First-principles data

crystal, space group, case, method, result
LaYGe2, "Pmc2_1, no. 26", -, r²SCAN, formation energy -0.9 eV per atom
MgV8(PO4)12, "P1, no. 1", -, r²SCAN+U, density of states effective mass for electrons 8.3 mₑ; effective density of states at the conduction band edge at 300 K 6e+20 cm⁻³; CB1–CB2 separation within the CBM spin channel 0.00 eV; spin splitting between the conduction band edges 0.14 eV; hole effective mass 22 mₑ; valence band DOS mass 5.8 mₑ
SrPdAgSi2, "I-4m2, no. 119", -, r²SCAN, unscreened free-carrier plasma energy ħω_p 5.36 eV; minimum Drude plasma frequency over polarization directions 4.87 eV; energy of the lowest plasmon mode 13.80 eV; quasi-static Q_LSPR (−ε1/ε2) at 633 nm 0.60; solar absorptance αs (opaque) 41 %; luminous transmittance of a 10 nm thick film 49 %
Ba2CuAuN, P4/mmm, -, r²SCAN+rVV10, Im ε_inter at ħω = 0.5 eV 16; Im ε_inter at ħω = 0.75 eV 9.6; Im ε_inter at ħω = 1 eV 13; Im ε_inter at ħω = 1.25 eV 11; Im ε_inter at ħω = 1.5 eV 8.1; Im ε_inter at ħω = 2 eV 4.7
Na2Pd3Si, "R-3m, no. 166", -, r²SCAN, unscreened free-carrier plasma energy ħω_p 4.80 eV; minimum Drude plasma frequency over polarization directions 4.09 eV; energy of the lowest plasmon mode 8.09 eV; solar absorptance αs (opaque) 45 %; luminous transmittance of a 10 nm thick film 31 %; width of the hyperbolic region 0.00 eV
Y3Ir4P4, "Immm, no. 71", -, r²SCAN, Im ε_inter at ħω = 3 eV 13; Im ε_inter at ħω = 5 eV 9.9
Pd7Ag4Au, P-1, -, r²SCAN, mean atomic volume 16 Å³/atom
Cs3Li2CeCl9, "P-3m1, no. 164", -, r²SCAN+rVV10, nearest-neighbour Li–Cl distance 2.34 Å; nearest-neighbour Ce–Cl distance 2.62 Å; nearest-neighbour Cs–Cl distance 3.52 Å
Ra4GdIr3O12, "R-3m, no. 166", gadolinium-155 Mössbauer spectra, r²SCAN, Gd isomer shift relative to the SmPd3 source 0.50 mm/s; gadolinium nuclear quadrupole coupling e²Qq 0.91 mm/s; electric field gradient (EFG) Vzz at gadolinium nuclei 2.08 ×10²¹ V/m²; asymmetry parameter η of the Gd EFG tensor 0.01
La3AsPO, "P2_1/m, no. 11", -, r²SCAN+rVV10, formation energy -2.2 eV per atom
Mg3In3Sn2, "Pmmm, no. 47", -, r²SCAN, lightness (L*) 94; color coordinate a* -1; yellowness (b*) 2; C* 2
C10H20MnO12, "P-1, no. 2", -, r²SCAN+U+rVV10, hole effective mass at 8° from the a axis 2.7 mₑ; hole effective mass at 19° from the normal to the ac plane 6.7 mₑ
C5H12BrNO, "P2_1/m, no. 11", -, r²SCAN+rVV10, effective electron mass in the b direction 0.88 mₑ; effective mass of electrons normal to the (100) plane 1.2 mₑ; electron effective mass along c 11 mₑ
CaLaRu2Si4, "Pm, no. 6", -, r²SCAN, average Bader volume of Ca 13.5 Å^3; average Bader volume of La 21.3 Å^3; average Bader volume of Ru 21.1 Å^3; average Bader volume of Si 18.0 Å^3
Sr5W3O14, Cc, -, r²SCAN shifted to the HSE06 gap, direct optical absorption onset E_onset at 1 μm⁻¹ 4.44 eV; theoretical offset of the absorption onset above the band gap 0.60 eV; direct optical absorption onset E_onset at 10 μm⁻¹ 4.82 eV; α_dir(589 nm) 0.00 per μm; η_max of an ideal 0.5 μm thick solar cell (direct transitions only) 0.0 %
VPd3, "P6_3/mmc, no. 194", -, r²SCAN, average Bader volume of V 10.0 Å^3; average Bader volume of Pd 16.0 Å^3
SiAsSe, "Pnna, no. 52", -, r²SCAN+rVV10, barycentre of the filled part of the Se 4p band referenced to the valence band edge Ev -2.61 eV
Tl3Y2ScS6, "C2/m, no. 12", -, r²SCAN+rVV10 shifted to the HSE06 gap, n∞ 2.64; high-frequency relative permittivity 6.97; optical constant n at 589 nm 2.85; optical anisotropy Δn in the long-wavelength limit 0.108; birefringence at a wavelength of 589 nm 0.146; direct optical absorption onset E_onset at 1 μm⁻¹ 2.95 eV
La2CuZn3, "Fmmm, no. 69", -, r²SCAN, density of electronic states at εF 0.72 per eV per atom
Cs3LiTi7O16, "P1, no. 1", -, r²SCAN shifted to the HSE06 gap, "n(589 nm, E ⊥ ab) 1.98; refractive index for 589 nm light polarised at an angle of 57° to the a-axis 2.05; refractive index at 589 nm for light polarized at 32° to b 2.17"
SrCuSi2, "P2_1/m, no. 11", -, r²SCAN, lightness (L*) 72; color coordinate a* 1; yellowness (b*) -2; C* 2
Ac2MgNbO6, "P2_1/c, no. 14", -, r²SCAN, magnetic moment at the Nb site 0.43 μ_B
ZrNi2Al5, "I4/mmm, no. 139", -, r²SCAN, reflection dip wavelength λ_dip 440 nm; reflectance at the dip minimum 46 %
Rb2BrClF8, "Immm, no. 71", -, r²SCAN, conduction-band effective mass 11.00 mₑ